Within DFT-HSE06, the (101) surface of Ti4WGe3 in I4/mcm (11.3 Å film) is found to have an average DOS within approximately ±0.2 eV of the Fermi level of 0.489 states/eV per atom.